Calculations on Ba3SrO4 in Pm-3m with DFT (r2SCAN) yield a K_0 of 79 GPa. Calculations on BaRhBN in P4/nmm with DFT (r2SCAN) yield a K_0 of 102 GPa.